Computed values

Calculations on K5Br4I (C2/m) with PET-MAD-S 1.6 (machine-learned potential) yield a volume of 37.7 Å³ per atom.
Calculations on Zr4Cr2IrRh (P4/mmm) (on the lattice of Nb4Cr2IrRh) with PBEsol+SOC yield a density of states within about 0.2 eV of the Fermi level of 0.801 states/eV per atom, a largest spin moment on one atom of 0.490 μB and a largest orbital moment on one atom, in size of 0.003 μB.
With DFT (PBEsol), we obtain for Ti5Ge3C (P63/mcm) a density of states within about 0.4 eV of the Fermi level of 0.599 states/eV per atom.
Calculations on Al3Co6MoHf2 (P4/mmm) with r2SCAN meta-GGA yield a net magnetic moment of 0.46 μB per atom.
With rSCAN, we obtain for SnAlPt2Ca (P4/nmm) a density of states within about 0.2 eV of the Fermi level of 0.545 states/eV per atom.
Calculations on α-O (C2/m) with r2SCAN+D3(BJ) yield a mean electron effective mass of 2.33 electron masses.
With rev-vdW-DF2, we obtain for PtSi2 (Pnnm) (on the lattice of PtGe2) a density of states within about 0.2 eV of the Fermi level of 0.406 states/eV per atom, a shear modulus (Hill average) of 51.86 GPa, a Young's modulus (Hill average) of 124.4 GPa, a Poisson's ratio (Hill average) of 0.200, a longitudinal speed of sound in a polycrystal of 4.287 km/s and a transverse speed of sound in a polycrystal of 2.626 km/s.
Calculations on Mn2WB4 (Immm) (+3% biaxial strain in the (010) plane) with DFT (PBEsol) yield a longest distance from W to its first shell of neighbours of 2.456 Å and a strain normal to the (010) plane of -2.016 %.
With DFT-LDA, we obtain for AlSb2Se (P-1) a calculated band gap of 0.00 eV.
With PET-OMat-S (machine-learned potential), we obtain for Cu2NbTi3 (P4/mmm) (-1.2% biaxial strain in the (100) plane) an energy relative to the unstrained cell of 0.647 meV/atom and a mean in-plane stress, positive in tension of -0.580 GPa.
Calculations on Ru2TaMg (Fm-3m) with DFT-LDA yield a formation energy of -0.32 eV per atom.
Calculations on CuRhFe (P4/nmm) with MACE-MPA-0 (machine-learned potential) yield a lowest optical phonon at the zone centre (negative if imaginary) of 80.40 cm⁻¹.